First-principles data

With DD-RSH-CAM, we obtain for Li2 N2 Ti1 (space group P$\bar{3}$m1) (+2.4% uniaxial strain along [1-100], other dimensions held) a computed band gap of 2.18 eV.
With DFT-PBEsol, we obtain for Br1 Cl1 P2 Sr4 (space group P2/m) a formation energy of -1.68 eV per atom.
With DFT-r2SCAN, we obtain for NaYIn2Br6 (space group R3) (+3.6% shear strain between [0001] and [11-20]) (remark: without LO-TO splitting) a highest zone-center phonon of 193 cm⁻¹.
Calculations on t-lanthanum niobate (+3% uniaxial strain along [001], other dimensions held) with PET-OMat-S (machine-learned potential) yield an energy relative to the unstrained cell of 5.781 meV/atom and a uniaxial stress, positive in tension of 4.104 GPa.
Calculations on Au1 Ga1 Sr1 Zn2 (space group Imm2) (on the lattice of SrCuZn2Ga) with DFT (LDA) yield a density of states within about 0.2 eV of the Fermi level of 0.441 states/eV per atom.
With DD-RSH-CAM, we obtain for strontium thioaluminate (space group I422) a computed band gap of 5.68 eV.
With DFT-PBEsol, we obtain for Hf2TaN (space group Cmmm) a formation energy of -0.83 eV per atom.
Calculations on Ni1 Sn3 Sr1 (space group I4mm) with DFT-r2SCAN yield a resistivity times mean free path, ρλ (along c) of 23.28 10⁻¹⁶ Ω m².
Calculations on Li1 Pd1 Sn1 Y1 (space group F$\bar{4}$3m) with PBEsol+DMFT yield a largest lasting moment of a d shell in the paramagnet of 0.000 μB and a largest instantaneous moment of a d shell of 0.736 μB.
With DFT-HSE06, we obtain for Mg1 Rh2 Y2 (space group Immm) a volume of 20.7 Å³ per atom.
With MACE-MPA-0 (machine-learned potential), we obtain for In4Al3Sb4As3 (space group R3m) a formation energy of -0.18 eV per atom.
With rev-vdW-DF2, we obtain for Co1 Ge1 Mg1 (space group P4/nmm) (+0.75% biaxial strain in the (001) plane) a volume of 15.5 Å³ per atom.
With DFT-PBEsol, we obtain for fluorite-type PtAl2 (space group Fm-3m) (+2.25% shear strain between [001] and [110]) a lowest optical phonon at the zone centre (negative if imaginary) of 234.2 cm⁻¹.
With LAK, we obtain for ordered AlP$_{0.2}$Sb$_{0.8}$ (space group I$\bar{4}$) (-2.4% biaxial strain in the (001) plane) a volume of 27.6 Å³ per atom.
With DFT-PBEsol, we obtain for ordered Mg$_{0.2}$Zn$_{0.8}$S (space group R3m) (remark: without LO-TO splitting) a highest zone-center phonon of 397 cm⁻¹.
Calculations on Fe1 Ir4 (space group R$\bar{3}$m) with DFT-r2SCAN yield a density of 19.75 g/cm³, a mean distance to the nearest neighbour of 2.651 Å, a lattice constant a of 2.710 Å, a lattice constant c of 32.71 Å and a mean distance from the Fe site to its 12 nearest neighbours of 2.665 Å.